- ZrCp(NMe2)3 adsorbed on bare θ-TaN(0001), ending in Ta, molecular adsorption, coverage 1.12 nm⁻²: vdW-DF2 (remark: partly dissociated, with a bond stretched by over 18%; the surface is metastable, as it has a lower form; at best metastable, as a reacted form is lower in r2SCAN+rVV10) shortest bond from adsorbate C to surface Ta 2.15 Å